DFT results

1. Na2SrSe2 [P-3m1], +2% biaxial strain in the (11-20) plane: r²SCAN volume 28.4 Å³/atom
2. Fe5CoRh2 [I4/mmm]: vdW-DF2 theoretical band gap 0.00 eV
3. tetragonal intermetallic CrPd3 [I4/mmm], under 7.5 GPa pressure: r²SCAN change in volume -4.027 %
4. monoclinic Mg2BeCd2HgSe6 [Pm]: r²SCAN hole mass (harmonic mean over directions) 0.370 m_e
5. orthopyroxene magnesium metagermanate, (001) plane strained biaxially by -2.25%: rigid-ion Morse (force field) energy relative to the unstrained cell 6.882 meV/atom, mean in-plane stress, positive in tension -4.298 GPa
6. CaGeSe2 [Fd-3m]: mBJ electron effective mass 0.35 m_e
7. monoclinic BiPSe3 [P21/m]: GGA-PBEsol formation energy -0.13 eV/atom
8. monoclinic intermetallic TiAl5TaFe2 [Cm]: AM05 magnetic moment 0.20 μB/atom